Computed values

| compound | case | functional | remark | result |
|---|---|---|---|---|
| elementary step SiF3CH3* → SiF2CH3* + F* on Si-terminated MoSi2(10-11) (hexagonal phase) | - | RPBE//rev-vdW-DF2 | not checked against measurements | reaction energy with each species adsorbed separately 0.25 eV |
| MoCl4* + Si* -> MoCl3* + SiCl* on Mo (111) | - | r2SCAN+rVV10//rev-vdW-DF2 | this method puts whole depositions too far uphill | reaction energy with each species adsorbed separately -0.79 eV |
| reaction Al(CH3CH(CH2)CH3)3Cl* + TiCpCl2* → Al(CH3CH(CH2)CH3)2Cl* + Ti(CH3CH(CH2)CH3)CpCl2* on Al-terminated Al3Ti(110) | - | RPBE//rev-vdW-DF2 | this method puts whole depositions too far uphill | reaction energy with each species adsorbed separately 1.07 eV |
| amorphous SiO2 surface with an OH density of 4.1 nm⁻² | reaction C4H11O3Si* + H* → Si(nBu)(OH)3 at a full inhibitor layer of butyltrihydroxysilane (bound by Si(nBu)(OH)3 + H* → SiC4H11O2* + H2O; 2.8 per nm²), supercell area of 1.45 nm² | r2SCAN+rVV10 | this method missed its lab check on layers' densities and losses; one patch of a glass that a learned potential made; the slab has a lower form | energy change of reaction, with the products still adsorbed 1.65 eV; ΔE_rxn to the separated products 3.05 eV; desorption energy of the gaseous by-product 1.40 eV |
| reaction Co(acac)2* → Co(acac)* + acac* on Si-terminated CoSi2(111) | acac: acetylacetonate | r2SCAN+rVV10//rev-vdW-DF2 | this method puts whole depositions too far uphill; may be bound too weakly, as this method favours another spin | reaction energy with each species adsorbed separately -0.56 eV |
| reaction H2* → 2 H* on Ru(0001) precovered with 1.3 PhEt per nm² | 1.59 nm² cell, PhEt: ethylbenzene | RPBE//rev-vdW-DF2 | not checked against measurements | reaction energy with each species adsorbed separately -0.63 eV |
| the reaction Mo(N(CH3)2)3(NH)* → Mo(N(CH3)2)3* + NH* on Mo/N-terminated β-Mo2N(001) | - | RPBE//rev-vdW-DF2 | this method puts whole depositions too far uphill | reaction energy with each species adsorbed separately -0.31 eV |
| dissociation of adsorbed AlFI3 into adsorbed AlFI2 and I on the Al/Rh-terminated RhAl(110) surface | - | optB88-vdW//rev-vdW-DF2 | this method puts whole depositions too far uphill; an adsorbate has partly split; a bond is so stretched that an adsorbate may be little more than its pieces | reaction energy with each species adsorbed separately -0.34 eV |
| step NbF5* + Si* → NbF4* + SiF* on NbSi2(10-12) with Si termination | - | rev-vdW-DF2 | this method puts whole depositions too far uphill | reaction energy with each species adsorbed separately -1.01 eV |
| reaction CO* → C* + O* on Al/Ni-terminated NiAl(110) precovered with 4.3 CO per nm² | A = 0.94 nm² | optB88-vdW//rev-vdW-DF2 | not checked against measurements | reaction energy with each species adsorbed separately -0.49 eV |
| *CHC → *C2 + *H on RuAl(100) (Al-terminated) | - | RPBE//rev-vdW-DF2 | not checked against measurements | reaction energy with each species adsorbed separately 0.33 eV |
| F atom transfer from adsorbed SiF4 to the Si-terminated C54-TiSi2(111) surface, leaving SiF3* | - | optB88-vdW//rev-vdW-DF2 | not checked against measurements | reaction energy with each species adsorbed separately -0.12 eV |
| bare W(110) slab | reaction Ru(acac)2(CO)2 → C12H13O6Ru* + H* (by C-H scission; Ru(acac)2(CO)2 = bis(acetylacetonato)dicarbonylruthenium), supercell area of 1.48 nm² | RPBE//r2SCAN+rVV10 | not checked against measurements | final-state energy with products adsorbed, relative to reactants at infinite separation -1.23 eV |
| hydroxylated monoclinic ZrO2(001), with 7.5 bridging OH per nm² | reaction O-H* + Hf(NMe2)4 → O-Hf(NMe2)3* + HNMe2 (first ligand exchange), 1.07 nm² cell | ωB97M-V//r2SCAN+rVV10 | not checked against measurements | E(separated products) − E(separated reactants) -2.54 eV; reaction energy for the lowest-energy site found, between separated reactants and separated products -3.08 eV; energy of the adsorbed products relative to the separated reactants, before desorption -3.19 eV; desorption energy of the gaseous product 0.65 eV |
| otherwise clean Si(001)-2×1 with in-plane strain ε∥ = −1.5% | reaction SiH2* → SiH* + H* (decomposition of an adsorbed fragment; the group's H moves to a surface Si atom that is bonded to its site) bridging neighbouring atoms of two dimers in one row (Si and Si), surface supercell of 2.29 nm² | HSE06-D3(BJ)//r2SCAN+rVV10 | not checked against measurements | E_rxn to the product, at the best site located -0.35 eV |
| a-Si3N4 slab terminated by NH2 (4.3 nm⁻²) and NH (4.3 nm⁻²) | reaction Ru(chd)(CO)3 → Ru(chd)(CO)2* + CO (Ru(chd)(CO)3 = tricarbonyl(1,3-cyclohexadiene)ruthenium) at a full inhibitor layer of acetylacetone (enol) (bound by Hacac + NH2* → C5H7O2* + NH3; 3.4 per nm²), less one molecule per cell,, supercell area of 1.16 nm² | rev-vdW-DF2//r2SCAN+rVV10 | not checked against measurements; its edge-sharing tetrahedra may be unusually reactive; one patch of a glass that a learned potential made; the slab has a lower form | final-state energy with products adsorbed, relative to reactants at infinite separation 1.79 eV; E(separated products) − E(separated reactants) 1.58 eV |